Calculated properties

compound  space group  case  theory  atomic volume [Å³/atom]
AsTeY  Pnma, no. 62  -  r2SCAN  25.7
As2Ca2Eu2O  Cmm2, no. 35  (2+2) SL  HSE12s  24.8